Simulation summary

r2SCAN+rVV10 predicts that CsAuSe₄ (space group Cmcm, no. 63) has an energy above hull of 64 meV/atom, a cohesive energy of 2.98 eV/atom, a density of 5.21 g/cm³ and a formation energy with spin-orbit coupling of -0.413 eV/atom.